Computed values

GeSe(001) grown on KLaO2(10-14)
functional: r2SCAN+rVV10
work of separation: 0.68 J/m²
shortest distance across: 1.85 Å
interface dipole: 2.57 eV

Ag(111)–BaWO4(101) interface
functional: r2SCAN+rVV10
remark: this method failed a lab check: a work of adhesion's change between two substrates
work of separation: 0.43 J/m²
work of adhesion (at most twice the metal's surface energy): 0.43 J/m²
contact angle: 131 degrees

BaHI(001) grown on MgCO3(10-14)
functional: r2SCAN+rVV10
work of separation: 0.28 J/m²
shortest distance across: 3.14 Å
interface dipole: -0.12 eV

CoSi(100) grown on ScSb(100)
functional: r2SCAN+rVV10
work of separation: 1.68 J/m²
shortest distance across: 2.33 Å
contact potential: 0.32 eV

NbAu2(10-10) grown on CaGe2O5(010)
functional: r2SCAN+rVV10
remark: this method failed a lab check: work of separation
work of separation: 2.77 J/m²

CsPbF3(110) grown on InSb(110)
functional: r2SCAN+rVV10
work of separation: 0.61 J/m²
shortest distance across: 2.20 Å
interface dipole: -1.45 eV

P63/mmc Mg(0001) on P42/mnm CoF2(101)
functional: r2SCAN+rVV10
remark: this method failed a lab check: work of separation
work of separation: 1.56 J/m²

ZnAl2Se4(001) grown on tetragonal HfO2(001)
functional: r2SCAN+rVV10
work of separation: 0.88 J/m²
shortest distance across: 1.77 Å
interface dipole: 0.82 eV

Pmmn CuTe(001) on R-3c AlF3(0001)
functional: r2SCAN+rVV10
remark: this method failed a lab check: work of separation
work of separation: 0.12 J/m²

As2Se3(010) grown on InN(11-20)
functional: r2SCAN+rVV10
work of separation: 1.00 J/m²
shortest distance across: 1.90 Å
interface dipole: 0.66 eV

MgF2(101) grown on monoclinic ZrO2(110)
functional: r2SCAN+rVV10
work of separation: 1.23 J/m²
shortest distance across: 1.95 Å
interface dipole: 0.73 eV

Pb(111) on B-ended MoB2(0001) (rhombohedral MoB2 structure)
functional: r2SCAN+rVV10
work of separation: 1.47 J/m²
work of adhesion (at most twice the metal's surface energy): 0.93 J/m²
contact angle: 0 degrees
spacing: 2.60 Å